DFT results

Q: What does r2SCAN+rVV10 give for the mercury platinum telluride HgPt2Te4 [Fd-3m, #227]?
A: The V/N is 28 Å3/atom.

Task: estimate the DFT-HSE06 result for CsBiOSe [P4/nmm, #129].
Answer: V/N 32 Å3/atom